First-principles data

At the r²SCAN level, MgRh4Zn3 (space group P4/mmm, no. 123) shows a shear modulus of 77 GPa and an elastic modulus of 201 GPa. At the r²SCAN level, VReB (space group Ima2, no. 46) shows an incompressibility of 331 GPa.